Calculated properties

compound & symmetry & method & largest lasting moment of a d shell in the paramagnet [μB] & largest instantaneous moment of a d shell [μB] \\
\hline
Ni$_{4}$Y$_{2}$GeAs$_{3}$ & P-4m2 & PBEsol+DMFT & 0.068 & 0.983 \\